Computed values

crystal  system  method  remark  result
reactant complex of the gas-phase oxidative addition Rh(hfac)(CO) + SiH2Cl2 → Rh(SiH2Cl)(hfac)Cl(CO)  singlet; hfac: hexafluoroacetylacetonate  ωB97X-D3(BJ)  -  S − S(separated reactants) at 298 K and 1 bar -174.2 J/(mol K); q_Hirshfeld (first reactant fragment) -0.12 e
gas-phase WOCl₄ + In(CH₃)₃ ligand-exchange product complex before dissociation into WO(CH₃)Cl₃ and In(CH₃)₂Cl  singlet state  ωB97X-D3(BJ)  -  S − S(separated reactants) at 298 K and 1 bar -177.4 J/(mol K); Cl–In distance for the extra bond between the two reactants 2.60 Å; MBO of the extra Cl–In bond between the two reactants 0.40; q_Hirshfeld (first reactant fragment) -0.15 e
product complex of the gas-phase abstraction Ru(CH2CHCH2)2(cod) + CH3 → Ru(cyclo[CH2CH2CHCHCH2CHCHCH])(CH2CHCH2)2 + CH4  doublet; cod: 1,5-cyclooctadiene  ωB97X-D3(BJ)  -  S − S(separated reactants) at 298 K and 1 bar -83.9 J/(mol K); q_Hirshfeld (first reactant fragment) 0.05 e; total spin population on the atoms of the first reactant 0.99
reactant complex of the gas-phase ligand exchange Al(CH3)F2 + Al(CH3)3 → Al(CH3)2F + Al(CH3)2F  singlet state  ωB97X-D3(BJ)  -  S − S(separated reactants) at 298 K and 1 bar -188.8 J/(mol K); d(Al–Al) of the additional bond between the reactants 2.53 Å; Mayer bond order of the additional Al–Al bond between the two reactants 0.25; C–Al distance for the extra bond between the two reactants 2.16 Å; MBO of the extra C–Al bond between the two reactants 0.54; q_Hirshfeld (first reactant fragment) -0.10 e
intermediate of the gas-phase reaction Zr(N(CH3)2)4 + Si(NH2)4 → Zr(N(CH3)2)3(NH2) + Si(NH2)3(N(CH3)2)  singlet, with both the old and the new bonds; second reactant: a molecular model of an amino group; surface modeled: silicon nitride  ωB97X-D3(BJ)  -  S − S(separated reactants) at 298 K and 1 bar -238.9 J/(mol K); Zr–N distance for the extra bond between the two reactants 2.43 Å; MBO of the extra Zr–N bond between the two reactants 0.37; q_Hirshfeld (first reactant fragment) -0.04 e
the product complex of the gas-phase ligand exchange WH(O)F3 + SiH4 → WH2(O)F2 + SiH3F  singlet  ωB97X-D3(BJ)  -  S − S(separated reactants) at 298 K and 1 bar -122.9 J/(mol K); q_Hirshfeld (first reactant fragment) -0.17 e
association complex formed by ScBr₃ and SiH₂I₂ in the gas phase before they exchange ligands to yield ScBr₂I and SiH₂BrI  singlet state  ωB97X-D3(BJ)  -  S − S(separated reactants) at 298 K and 1 bar -161.6 J/(mol K); q_Hirshfeld (first reactant fragment) -0.31 e
association complex formed by SiH₂F₂ and AlH₃ in the gas phase before they exchange ligands to yield SiH₃F and AlH₂F  singlet state  ωB97X-D3(BJ)  -  S − S(separated reactants) at 298 K and 1 bar -134.0 J/(mol K); q_Hirshfeld (first reactant fragment) 0.11 e
gas-phase AlF₃ + BBr₃ ligand-exchange product complex before dissociation into AlBrF₂ and BBr₂F  singlet state  ωB97X-D3(BJ)  -  S − S(separated reactants) at 298 K and 1 bar -149.4 J/(mol K); Al–Br distance for the extra bond between the two reactants 2.34 Å; MBO of the extra Al–Br bond between the two reactants 0.82; F–B distance for the extra bond between the two reactants 1.48 Å; MBO of the extra F–B bond between the two reactants 0.73; q_Hirshfeld (first reactant fragment) -0.01 e
the reactant complex of the gas-phase protolysis BBr3 + (CH3)3CNH2 → BBr2NHC(CH3)3 + HBr  singlet  ωB97X-D3(BJ)  -  S − S(separated reactants) at 298 K and 1 bar -177.5 J/(mol K); q_Hirshfeld (first reactant fragment) -0.40 e
reactant complex of the gas-phase oxidative addition Rh(acac) + HBr → RhH(acac)Br  triplet; acac: acetylacetonate  ωB97X-D3(BJ)  a ground state's spin is unsure  S − S(separated reactants) at 298 K and 1 bar -131.3 J/(mol K)
reactant adduct of the vapor-phase abstraction step Ta(CH₃)₃Cl₂ + NH₂ → Ta(CH₂)(CH₃)₂Cl₂ + NH₃  spin-1/2 state  ωB97X-D3(BJ)  -  S − S(separated reactants) at 298 K and 1 bar -122.4 J/(mol K); Ta–N distance for the extra bond between the two reactants 1.98 Å; MBO of the extra Ta–N bond between the two reactants 1.27; q_Hirshfeld (first reactant fragment) 0.09 e; total spin population on the atoms of the first reactant 1.00
the reactant complex of the gas-phase ligand exchange Nb(C2H5)F4 + Zn(C2H5)2 → Nb(C2H5)2F3 + Zn(C2H5)F  singlet  ωB97X-D3(BJ)  -  S − S(separated reactants) at 298 K and 1 bar -177.1 J/(mol K); q_Hirshfeld (first reactant fragment) -0.02 e
product complex of the gas-phase abstraction Ir(Me-amd)(CO)2 + O → Ir(CH3NC(CH3)NCH2)(CO)2 + OH  triplet; Me-amd: N,N'-dimethylacetamidinate  ωB97X-D3(BJ)  -  S − S(separated reactants) at 298 K and 1 bar -125.1 J/(mol K); Ir–O distance for the extra bond between the two reactants 2.10 Å; MBO of the extra Ir–O bond between the two reactants 0.74; q_Hirshfeld (first reactant fragment) 0.40 e; total spin population on the atoms of the first reactant 1.77
reactant complex of the gas-phase ligand exchange Ru(Me-amd)2(CO)2 + BCl3 → Ru(Me-amd)Cl(CO)2 + BCl2N(C(CH3)(NCH3))(CH3)  singlet; Me-amd: N,N'-dimethylacetamidinate  ωB97X-D3(BJ)  -  S − S(separated reactants) at 298 K and 1 bar -208.2 J/(mol K); q_Hirshfeld (first reactant fragment) 0.42 e
the product complex of the gas-phase ligand exchange SiH2ClCH3 + Al(CH3)3 → SiH2(CH3)2 + Al(CH3)2Cl  singlet  ωB97X-D3(BJ)  -  S − S(separated reactants) at 298 K and 1 bar -159.5 J/(mol K); Si–Al distance for the extra bond between the two reactants 3.18 Å; MBO of the extra Si–Al bond between the two reactants 0.12; H–Al distance for the extra bond between the two reactants 1.92 Å; MBO of the extra H–Al bond between the two reactants 0.21; q_Hirshfeld (first reactant fragment) -0.05 e